First-principles data

Compound; Symmetry; Case; Theory; Average displacement of first-nearest-neighbor atoms away from the defect site [Å]; Maximum host-atom displacement Δr_max [Å]
Sn3Si3C4Ge2; Cm; neutral Ge-on-Sn antisite (next to 4 C), 36-atom cell; r²SCAN; -0.011; 0.176
Ga4N3P; I-42m, tetragonal; neutral point defect P(N) (site 2 of 2), 32-atom cell; r²SCAN; 0.246; 0.250
Zr4P3S; R-3m, rhombohedral; neutral point defect V(S), 32-atom cell; r²SCAN; 0.011; 0.089
hilgardite-1A (Ca2H2B5O10Cl); P1, triclinic; neutral point defect V(O) (site 5 of 10), 40-atom cell; r²SCAN; -0.230; 0.427
V15Ru; Pm-3m; neutral V vacancy (site 2 of 4), 32-atom cell; r²SCAN; -0.101; 0.102
ordered Mg0.625Zn0.375O; P3m1, trigonal; neutral point defect V(Mg) (site 2 of 5), 48-atom cell; r²SCAN; 0.167; 0.222
MoSeTe; P-3m1, trigonal; neutral point defect Te(Se) (site 1 of 2), 36-atom cell; r2SCAN+rVV10; 0.079; 0.086
CsNaHgTe2; I-4m2, tetragonal; neutral point defect V(Hg), 45-atom cell; r²SCAN; 0.292; 0.321
thallium carbodiimide; P-1, triclinic; neutral point defect N(C) (site 2 of 2), 30-atom cell; r²SCAN; -0.054; 0.345
KTcCl3; Cc, monoclinic; neutral point defect V(K) (site 1 of 2), 40-atom cell; r²SCAN; 0.089; 0.580
WMo2S5Te; P3m1, trigonal; neutral point defect V(S) (site 1 of 5), 36-atom cell; r2SCAN+rVV10; -0.040; 0.053
Sr2MoAlO6; Fm-3m, cubic; neutral point defect V(Sr), 40-atom cell; r²SCAN; 0.047; 0.070
Sr3TaGa2O9; P-3m1, trigonal; neutral point defect V(Sr) (site 1 of 2), 30-atom cell; r²SCAN; 0.036; 0.115
BaRhCu2; R3m, rhombohedral; neutral point defect V(Rh), 32-atom cell; r²SCAN; 0.002; 0.268
La2Ni2Sn; P4/mbm, tetragonal; neutral point defect V(La), 30-atom cell; r²SCAN; -0.133; 0.297
Y8As3PS3; R-3m, rhombohedral; neutral point defect P(S), 30-atom cell; r²SCAN; -0.024; 0.034
Hf5ZrC2N4; P-3m1; neutral Hf vacancy (site 1 of 3), 36-atom cell; r²SCAN; 0.130; 0.149
Fe2CoNi5; Pbam; neutral Ni-on-Co antisite, 32-atom cell; r²SCAN; -0.001; 0.022
Ge11Si; R3, rhombohedral; neutral point defect V(Si), 48-atom cell; r²SCAN; -0.290; 0.353
InGa2Al3P6; P3m1; neutral Al-on-In antisite, 48-atom cell; r²SCAN; -0.131; 0.161
LaCo2BP; I4mm, tetragonal; neutral point defect P(B), 25-atom cell; r²SCAN; 0.049; 0.055
Y8GeAs4S3; R-3m, rhombohedral; neutral point defect V(S), 32-atom cell; r²SCAN; 0.028; 0.035
CsRbCd2P2; P-3m1; neutral Cd-on-P antisite, 24-atom cell; r²SCAN; 0.157; 0.157
Ti6CuAl; P-6m2, hexagonal; neutral point defect V(Ti) (site 1 of 2), 24-atom cell; r²SCAN; -0.058; 0.256